Computed values

DFT-HSE06 gives Cu₂ZnSiS₃Te (Cc, monoclinic) (remark: doubtful: it includes the strain energy of another functional's geometry) a ΔE relative to the Cm ordered structure (50% unlike pairs) of 21.12 meV/atom.
r2SCAN+D3(BJ) gives In₄TeSeS₂ (P1, triclinic) (Cm order with 60% unlike pairs) a ΔE relative to the Cm ordered structure (50% unlike pairs) of -2.428 meV/atom.
rev-vdW-DF2 gives Sn4SeS3 (P-1) a ΔE relative to the Cm ordered structure (50% unlike pairs) of -1.989 meV/atom.
optB88-vdW gives Sn₂SSe₃ (C2/m, monoclinic) (C2/m order with 39% unlike pairs) (remark: doubtful: it includes the strain energy of another functional's geometry) a ΔE relative to the Cm ordered structure (50% unlike pairs) of -0.468 meV/atom.
N12-SX gives Li₂PbGeS₃Se (Cmc2₁, orthorhombic) (Cm order with 39% unlike pairs) (remark: doubtful: it includes the strain energy of another functional's geometry) a ΔE relative to the Cm ordered structure (50% unlike pairs) of 2.009 meV/atom.
PBE0 gives MgAg2SnTe3Se (Ama2) (remark: doubtful: it includes the strain energy of another functional's geometry) a ΔE relative to the Cm ordered structure (50% unlike pairs) of 3.485 meV/atom.
MACE-MPA-0 (machine-learned potential) gives Li3AsSSe3 (Cm) (remark: doubtful: a label or description may not fit the structure that was computed) a ΔE relative to the Cm ordered structure (50% unlike pairs) of 0.000 meV/atom.